Calculations on the reaction Ta(NMe2)5 → Ta(NMe2)4* + NMe2* (dissociative adsorption) on adsorbate-free Ru(0001) (1.01 nm² supercell) with r2SCAN+rVV10 (remark: crowded by its periodic images) yield a Ta-N distance at the transition state (a bond that the reaction breaks) of 2.73 Å and a lower bound on the transition state's imaginary frequency of 262 cm-1.